Simulation summary

compound & system & method & remark & harmonic frequency [cm⁻¹] \\
\hline
OH-terminated α-cristobalite SiO$_2$(101) with 4.9 single Si-OH groups per nm² & loss peak (mostly the O-H stretch of weakly hydrogen-bonded OH bonded to Si; the higher in wavenumber of 2 such) in the infrared difference spectrum (after less before, reacting groups only, field normal to the surface, 20 cm-1 line width) of the step O-H* + Hf(MeCp)2Me(OMe) → O-Hf(MeCp)2Me* + MeOH, computational cell 1.6 nm² in area & r2SCAN+rVV10 & such values missed their lab check in r2SCAN+rVV10; the product may have lower forms & 3772 \\